formula & case & functional & remark & clamped-film piezoelectric coefficient d$_{33}$,f along the film normal [pm/V] \\
\hline
polar orthorhombic HfO$_2$ (space group 29) with cation-site Y at 12.5% and compensating O vacancies on 3.12% of the O sublattice & ε$_{biax}$ = -2%, (111) film, one Hf$_{28}$Y$_4$O$_{62}$ SQS, monodomain, axes: 1 long, 3 along P (P = 0 in fluorite) & r2SCAN & not checked against measurements & -2.32 \\